DFT results

Cu<sub>2</sub>HgGeS<sub>2</sub>Te<sub>2</sub> in Fmm2, orthorhombic; r2SCAN; Debye temperature from elastic constants: 212.4 K
HfNAt, P on the N site (PN) in a sheet, substitution level 1/8; HSE06 (remark: doubtful); CBM depth below vacuum: 3.77 eV
CrAsSe in P213; MACE-MPA-0 (machine-learned potential); average volume per atom: 19.4 Å3/atom
(0001) Sc<sub>4</sub>Pd<sub>2</sub>Al surface in R-3m, rhombohedral, 22.0 Å thin film; HSE06; E<sub>vac</sub> − E<sub>F</sub>: 2.73 eV
Sc<sub>2</sub>Ga<sub>4</sub>AlInO<sub>12</sub> in C2, monoclinic; r2SCAN; E<sub>f</sub>: -2.64 eV per atom
V<sub>2</sub>IrCoSi<sub>2</sub> in Pm, monoclinic, neutral vacant vanadium site (Va<sub>V</sub>) (site 4 of 8), 48 atoms/cell; r2SCAN+rVV10; net spin magnetisation per cell: 1 Bohr magnetons; maximum spin magnetic moment on a single atom: 0.636 Bohr magnetons
CoNiInSb in Pmma; AM05; N(E) within ~0.4 eV of E<sub>F</sub>: 0.724 states/eV per atom; spin polarisation of the electronic states near the Fermi level: -31.47 %; maximum spin magnetic moment on a single atom: 0.839 Bohr magnetons
TiTa2Ge2 in P4/mbm; HSE06 (remark: doubtful: it includes the strain energy of another functional's geometry); E<sub>f</sub>: -0.54 eV per atom